First-principles data

[r2SCAN] orthorhombic Ag5AuSn2 in No. 55: volume = 19 Å³ per atom
[r2SCAN] monoclinic LaAcInN3 in No. 11: electron mass (at 9° from the normal to the bc plane) = 0.76 m_e, electron mass (along b) = 0.78 m_e, electron mass (at 9° from c) = 1.9 m_e
[r2SCAN] orthorhombic PdAg5Zn6 in No. 71: plasma frequency = 8.35 eV, rms Fermi velocity = 12.6 ×10⁵ m/s, resistivity times mean free path = 9.23 ×10⁻¹⁶ Ω m², lowest plasma frequency = 7.86 eV, highest plasma frequency = 8.64 eV, resistivity times mean free path along best axis = 8.79 ×10⁻¹⁶ Ω m²
[r2SCAN] rhombohedral Mg2Sc3TiS8 in No. 166: field gradient Vzz (Mg) = 0.182 ×10²¹ V/m², field gradient's asymmetry (Mg) = 0.00, quadrupole coupling size (Mg) = 0.876 MHz, highest NQR line (Mg) = 0.263 MHz, field gradient Vzz (Sc) = -0.43 ×10²¹ V/m², field gradient's asymmetry (Sc) = 0.51
[r²SCAN+SOC] monoclinic Ag2Al2SnS6 in No. 12: valence spin splitting = 0.00 meV, valence spin splitting coefficient α = 0.00 eV Å, conduction spin splitting = 0.00 meV, conduction spin splitting coefficient α = 0.00 eV Å
[r2SCAN] trigonal LiBa3Re2O9 in No. 164: mean Bader charge (Li) = 0.92 e, mean Bader charge (Ba) = 1.60 e, mean Bader charge (Re) = 2.62 e, mean Bader charge (O) = -1.22 e
[r2SCAN] orthorhombic Sr7Ge3N2 in No. 65: resistivity times mean free path along worst axis = 447 ×10⁻¹⁶ Ω m²
[r2SCAN] orthorhombic RaCdF4 in No. 36: electron density of states mass = 0.51 m_e, effective density of conduction states at 300 K = 9.1e+18 per cm³, distance to the next conduction band = 2.18 eV, hole mass = 1.9 m_e, hole density of states mass = 8.9 m_e, effective density of valence states at 300 K = 6.6e+20 per cm³
[r2SCAN] orthorhombic ScZnAl in No. 71: magnetisation = 0.034 T, spin polarisation at Fermi level = -10 %
[r²SCAN+rVV10] monoclinic Sr2AgCl6 in No. 14: field gradient Vzz (Ag) = -9.16 ×10²¹ V/m², field gradient's asymmetry (Ag) = 0.19, field gradient Vzz (Sr) = -2.80 ×10²¹ V/m², field gradient's asymmetry (Sr) = 0.80, quadrupole coupling size (Sr) = 20.7 MHz, highest NQR line (Sr) = 3.26 MHz
[r²SCAN+rVV10] C10H9N3O2S2 in P-1: energy of formation = -0.1 eV per atom
[r²SCAN+U shifted to the HSE06 gap] monoclinic Ba2CuMgV2F14 in No. 15: refractive index at 589 nm (at 45° from a) = 1.56, refractive index at 589 nm (at 42° from c) = 1.60, refractive index at 589 nm (along b) = 1.62